beta-Si3N4, aluminum incorporated on the silicon sublattice next to carbon incorporated on the silicon sublattice, charge -1, atom: N with 1 C at 1.45 Å, 1 Si at 1.73 Å and 1 Al at 1.86 Å, 1.4 Å from the defect by r²SCAN ΔSCF (remark: such values missed their lab check) -> N 1s binding energy shift with respect to the corresponding site in the pristine bulk -0.65 eV, N 1s core-level shift with respect to the site-averaged pristine bulk value -0.95 eV, initial-state N 1s binding-energy shift with respect to the corresponding site in the pristine crystal -0.59 eV, final-state contribution to the N 1s core-level shift relative to the same site in the perfect crystal -0.06 eV
monoclinic HfO2 in P21/c, no. 14, silicon incorporated on the hafnium sublattice next to a native oxygen interstitial, charge 0, on the O site with 4 Hf at 2.14 to 2.25 Å, atom: O with 1 O at 1.44 Å, 1 Si at 1.83 Å and 2 Hf at 2.30 to 2.74 Å, part of the defect by HSE06 ΔSCF on r²SCAN geometries (remark: such values missed their lab check) -> O 1s core-level shift with respect to the site-averaged pristine bulk value 2.76 eV
otherwise H-passivated Si(001)-(2×1) surface, band of the Ge-O stretch of OH bonded to Ge (one mode per cell) at the reacting site after the step H2O(g) → OH* + H* (at the two atoms of one dimer (bare Ge and bare Ge)), slab model with a cell area of 2.4 nm² by r²SCAN+rVV10 (remark: not checked against measurements; this method's intensities are noisy on Si and Ge, and weak ones by twofold or more; the product may have lower forms) -> integrated IR absorption intensity per cell, polarised along the surface normal 27 km/mol
freestanding (110)-oriented monoclinic ZrO2 (P21/c) thin film with a thickness of 12 cation layers, adsorbate-free by one-shot HSE06 on r²SCAN+rVV10 orbitals and geometries (remark: not checked against measurements; the k-mesh can miss a band edge) -> mean electron affinity χ of the two faces, referenced to the bulk conduction band minimum 1.53 eV
elementary step CH3NC* + * → CH2NC* + H* on Mo(110) by RPBE//rev-vdW-DF2 (remark: not checked against measurements) -> reaction energy with each species adsorbed separately 0.19 eV
(001)-oriented tetragonal SrTiO3 with a clean SrO-terminated surface, etch step *OH + *OH → *O + H2O(g) (H2O forming from OH and a neighbouring OH; once the site has reacted with 2 HBr), in-plane supercell area: 1.21 nm2 by RPBE//r²SCAN+rVV10 (remark: not checked against measurements; a higher saddle may lie on the way; the initial surface may have a lower form; the product is barely a minimum; the saddle covers only a later part of the step; the saddle covers only part of the step) -> Ea,rev (from the adsorbed products) 0.03 eV
gas-phase dissociative electron attachment e⁻ + Cu(allyl)2 → Cu(allyl) + allyl⁻ by ωB97M-V//ωB97X-D3(BJ) (remark: not checked against measurements) -> thermodynamic threshold energy at 0 K 0.90 eV
nitrogen substituting for oxygen in amorphous indium zinc oxide with In:Zn = 1:2, at an O site with original Zn–O bonds of 1.95 and 2.03 Å and In–O bonds of 2.12 and 2.51 Å by HISS (remark: a learned potential made the glass; not checked against measurements, and a related check on crystals missed; one site in one model; includes a lasting rearrangement of the glass) -> trap depth Ec − Et (-/+) 0.93 eV, trap level Et − Ev (-/+) 2.19 eV
gaseous TiEtCl, name: chloro(ethyl)titanium by CCSD(T)//ωB97X-D3(BJ) (remark: not checked against measurements) -> adiabatic ionization energy (AIE) 6.79 eV
CH2OH on Ru(0001) in the presence of preadsorbed EtCp (1.9 ligands/nm²), periodic surface cell of 1.59 square nanometres by optB88-vdW//rev-vdW-DF2 (remark: the same calculation in rev-vdW-DF2 missed its lab check on clean surfaces; the clean surface's cell may differ in width) -> adsorption energy relative to that on the clean surface (positive = destabilized) 0.13 eV
reaction [NiCl2]2(g) + 8/7 SiH3CH3(g) → Ni2Si(s) + 1/7 SiCl4(g) + 8/7 CH3(g) + 24/7 HCl(g) by RPBE//rev-vdW-DF2 (remark: this method missed its lab check, putting depositions too far uphill) -> ΔE_rxn (electronic) -0.86 eV, free energy change of the reaction at 200 °C, 1 bar of each gas -2.26 eV, free energy change of the reaction at 300 °C, 1 bar of each gas -2.52 eV, free energy change of the reaction at 400 °C, 1 bar of each gas -2.78 eV
a-InGaZnO (In:Ga:Zn = 5:1:3), O atom (bonded to 2 In and 1 Ga; 2.54 Å from the defect) at an O vacancy (charge +2; the missing O was bonded to 3 In; nearest metals In at 2.1 Å, In at 2.4 Å, In at 2.5 Å, Ga at 3.1 Å and Zn at 3.5 Å) by r²SCAN (remark: not checked against measurements; a learned potential made the glass; without the cell's charged background, about 0.2 eV higher per unit of positive charge; with the core hole its sign may differ) -> initial-state O 1s core-level binding energy shift relative to the O average in the defect-free film 0.02 eV, initial-state O 1s core-level shift (CLS) from the same atom's binding energy in the pristine structure 0.38 eV
Ti(CH3)Cp2 adsorbed on Si-terminated C54-TiSi2(111) by optB88-vdW//rev-vdW-DF2 (remark: the same calculation in rev-vdW-DF2 missed its lab check; some starts fell apart, so it may be short-lived) -> formation energy w.r.t. Ti(s) + CH4(g) + H2(g) 9.43 eV
wurtzite BeO, missing oxygen atom next to a hydrogen interstitial, charge -1, atom: Be with 1 H at 1.36 Å and 3 O at 1.70 to 1.81 Å, 1.4 Å from the defect by HSE06 ΔSCF on r²SCAN geometries (remark: such values missed their lab check, which had only other elements) -> binding-energy shift of the Be 1s photoemission peak from its position in the defect-free material -1.30 eV
gas-phase dissociative ionization e⁻ + TaCl(NMe2) → Ta(NMe2) + Cl⁺ + 2 e⁻ by ωB97M-V//ωB97X-D3(BJ) (remark: not checked against measurements; a ground state's spin is unsure; spin-contaminated) -> thermodynamic threshold energy at 0 K 18.05 eV
cubic GaAs, phosphorus incorporated on the arsenic sublattice, charge-neutral by HSE -> diagonal element of the isotropic on-site force-constant matrix of P 12.2 eV/Å²
the aqueous cleavage of the Si-N bond of SiF3-NHSiH3 (a cluster model of silicon nitride) by water (helped by H2PO4⁻), 3 further explicit waters, etchant at 1 mol/L, associative path by B3LYP-D4/C-PCM (remark: this method missed its lab check; ωB97M-V's Si-N barriers are far below those from measured etch rates) -> Gibbs free energy at 25 °C of the upper point relative to the lower point (points taken from the ωB97M-V barrier) 45.8 kJ mol⁻¹
a 4-atom Ir cluster on bare GaN(10-10), unreacted with the surface by r²SCAN+rVV10 (remark: this method missed its lab check; a larger cell may hold a lower, longer shape; the flat form isn't level) -> energy of the heaped or upright form less the flat-lying form 0.53 eV
perovskite (SrTiO3)_4 containing 3 substitutional Ba at Sr positions, lowest arrangement found, (001) film at 0% biaxial strain, space group Pm, pseudocubic axes a ≤ b by r²SCAN+rVV10 (remark: this method missed its lab check; for one orientation of the dopants; the cell is polar, so this may be a frozen ferroelectric's response; r2SCAN+rVV10 missed a lab check of how strain shifts anatase's soft mode; omits the quantum motion that keeps real SrTiO3 non-polar) -> soft-mode frequency along the a axis 167 cm^-1, soft-mode frequency ωs in the b direction 167 cm^-1, frequency of the c-polarised soft phonon 169 cm^-1, fractional soft-mode contribution to ε_ion along a 0.25, soft-mode fraction of the ionic dielectric tensor component ε_ion,bb 0.25, relative weight of the soft mode in the phonon part of the permittivity (E ∥ c) 0.35
gas-phase dissociative ionization e⁻ + MeSH → SMe⁺ + H + 2 e⁻, parent molecule: methanethiol by r²SCAN-D4//ωB97X-D3(BJ) (remark: not checked against measurements) -> thermodynamic threshold energy at 0 K 12.62 eV
pristine Ta(110), surface Ta atom (bonded to 10 Ta, and to O of the adsorbate; level with the adsorbate-free surface's top heavy atom; one of 3 alike) beside reacted acetic acid (split into C2H3O (on Ta) and OH (on Ta)), adsorption density 0.81 nm⁻² by RPBE ΔSCF on r²SCAN+rVV10 geometries (remark: other products may be lower) -> Ta 4f7/2 BE (vs. EF, one-point calibration to experiment) 22.14 eV, Ta 4f7/2 chemical shift referenced to the substrate's own Ta 4f7/2 line 0.57 eV
gas-phase reaction ZrI(OMe)3 → ZrI(OMe)2 + OMe by a collision-limit estimate on CCSD(T)//PBE0-D3(BJ) (remark: not checked against measurements) -> log10 of an upper bound on the high-pressure rate constant in s⁻¹ at 200 °C -33.7, log10 of an upper bound on the high-pressure rate constant in s⁻¹ at 300 °C -24.4, log10 of an upper bound on the high-pressure rate constant in s⁻¹ at 400 °C -17.9
cyclo[CCH2CH2CCHCH2CH2CH]* + O* → cyclo[CCCH2CH2CCHCH2CH2]* + OH* on Ir(211) by harmonic transition-state theory on RPBE//rev-vdW-DF2 (remark: a much lower path may exist) -> log₁₀(k1/s⁻¹), forward step, per site with θ = 1 for each adsorbed reactant, T = 200 °C -9.1, log₁₀(k1/s⁻¹), forward step, per site with θ = 1 for each adsorbed reactant, T = 300 °C -5.2, log₁₀(k1/s⁻¹), forward step, per site with θ = 1 for each adsorbed reactant, T = 400 °C -2.5, log10 of the reverse reaction rate per site in s⁻¹ at unit coverages and 300 °C -10.6
cubic intermetallic RuAl in Pm-3m, no. 221, vacancy-mediated molybdenum diffusion, on the Al sublattice, in a pair with one Al vacancy by RPBE on r²SCAN geometries (remark: the same calculation in r2SCAN missed its lab check; the vacancy wasn't relaxed in its final electronic state) -> diffusion activation energy at constant vacancy concentration 3.70 eV